Computed values

Compound & Symmetry & System & Method & Remark & Calculated band-gap energy [eV] \\
\hline
monoclinic P2S3Sb4Te & Cm & - & HSE06+D3 & - & 0.54 \\
Sr5Ta2Sb2O15 & P3m1 & - & LDA & - & 2.89 \\
Ba3WO6 & C2/m & - & MS-PBEl & - & 2.95 \\
monoclinic BrCaClH4O2 & Cm & - & PBEsol & - & 4.92 \\
orthorhombic InRh3(100) & Pmmn & thickness t = 6.8 Å & r2SCAN+SOC & - & 0.00 \\
PdAu & Pmma & - & PBEsol & - & 0.00 \\
monoclinic Au9Sn(010) & C2/m & thickness t = 4.2 Å & HSE06 & - & 0.00 \\
monoclinic NNbTa(001) & P21/m & thickness t = 10.8 Å & LDA & - & 0.00 \\
cubic GePtSr & P213 & - & HISS & - & 0.00 \\
MgScZr2 & - & (110) slab, ~9 Å thick, outermost Mg replaced by Zn & r2SCAN & - & 0.00 \\
hexagonal AlBa2(10-10) & P-62m & thickness t = 7.6 Å & HSE06 & - & 0.00 \\
orthorhombic NbNi4(001) & Imma & thickness t = 6.1 Å & HSE12 & - & 0.00 \\
orthorhombic SrTe4Y2(010) & Cmcm & thickness t = 14.2 Å & EV93 & doubtful: the gap is so narrow that the bands may be crossed or inverted & 0.14 \\
monoclinic Co2NbTe3 & P21/m & 2D sheet, 1-layer slab & HSEsol & - & 0.00 \\
tetragonal Mo2RhV3(110) & P4/mmm & thickness t = 8.6 Å & HSE06 & - & 0.00 \\
hexagonal CoIn8(10-10) & P-62m & thickness t = 20.2 Å & HSE06 & - & 0.00 \\